Simulation summary

RhSi (rhodium monosilicide) in P213, B20 structure, shear on the (001) plane in the [100] direction, all other stress components relaxed to zero
functional: DFT-r2SCAN
distance between the Rh-Rh neighbours that the load stretches most (at 15.8% shear strain): 3.216 Å
distance between the Rh-Rh neighbours that the load stretches most (at 17.5% shear strain): 3.283 Å
distance between the Rh-Rh neighbours that the load stretches most (at 18.4% shear strain): 3.324 Å
distance between the Rh-Rh neighbours that the load stretches most (at 19.2% shear strain): 3.368 Å
distance between the Rh-Rh neighbours that the load stretches most (at 21% shear strain): 3.569 Å